BaMn<sub>2</sub>Sn<sub>2</sub> (I4/mmm, #139), +0.75% shear strain between [100] and [001] by r2SCAN => mean nearest-neighbour distance 2.963 Å, shortest Ba nearest-neighbour distance 3.675 Å, first-shell Ba bond distance (max.) 3.810 Å
YScAlN3 (P3m1), +2.4% uniaxial strain along [1-100], other dimensions held by PBEsol => theoretical minimum direct band gap 1.444 eV